Computed values

[r²SCAN+rVV10] BaSe2S (space group Cmm2), (221) surface plane: surface energy = 0.56 J/m2
[r²SCAN+U] Fe10O13(OH)4·4H2O (space group C2): volume = 8.4 Å³/atom